{"compound": "RbTi2O4", "space_group": "C2/m, monoclinic", "method": "r2SCAN", "magnetic moment [μB per atom]": 0.00}
{"compound": "Ti9O17", "space_group": "C2/m, monoclinic", "method": "r2SCAN", "formation energy [eV per atom]": -3.28}
{"compound": "BiGe16Te15(0001) surface", "space_group": "R-3m, rhombohedral", "method": "r2SCAN+rVV10", "surface energy [J/m²]": 0.16}
{"compound": "Zr8OsW15O64", "space_group": "R3, rhombohedral", "method": "r2SCAN", "density [g/cm³]": 5.00, "energy above competing phases [meV/atom]": 61, "cohesive energy [eV/atom]": 6.62}
{"compound": "ScTaFe2", "space_group": "Fm-3m, cubic", "method": "r2SCAN", "magnetic moment [μB per atom]": 0.00}
{"compound": "KLa2Os2Ge2O", "space_group": "P4/nmm, tetragonal", "method": "a learned potential, on a structure that the potential relaxed and DFT didn't", "volume by a learned potential, on a structure that it relaxed and DFT didn't [Å³ per atom]": 22.05, "formation energy by a learned potential, on a structure that it relaxed and DFT didn't [eV per atom]": -0.901, "energy above rivals by a learned potential, on a structure that it relaxed and DFT didn't [meV per atom]": 234}
{"compound": "alpha-Sr2VO4", "space_group": "I4/mmm", "method": "SCAN", "density [g/cm³]": 5.31, "states at Fermi level [per eV per atom]": 0.24}
{"compound": "Ni15Zn12Al2As2", "space_group": "C2/m", "method": "r2SCAN", "density [g/cm³]": 8.31, "energy above competing phases [meV/atom]": 31, "cohesive energy [eV/atom]": 3.52, "states at Fermi level [per eV per atom]": 0.34}